Within r2SCAN+rVV10, the reaction NH3(g) → NH2* + H* (dissociative adsorption; NH2 goes to the Al atom and H to the As atom) at two bonded surface atoms (bare Al and bare As) on bare AlAs (110) surface (cell area 1.36 nm²) (remark: charges from the smooth valence density) is found to have a Bader charge of the reacting As atom at the transition state of -1.33 e, a Bader charge of the reacting Al atom at the transition state of 2.11 e, a Bader charge of the reacting N atom at the transition state of -1.59 e and a Bader charge of the reacting H atom at the transition state of -0.04 e.
The reaction Ga(C2H5)3(g) → Ga(C2H5)2* + C2H5* (dissociative adsorption; Ga(C2H5)2 goes to the As atom and C2H5 to the Ga atom) at two bonded surface atoms (bare Ga and bare As) on clean GaAs(111)A-(2×2) surface (1.66 nm² supercell) was studied in r2SCAN+rVV10, where its Bader charge of the reacting As atom at the transition state equals -0.67 e and its Bader charge of the reacting C atom at the transition state equals -0.42 e.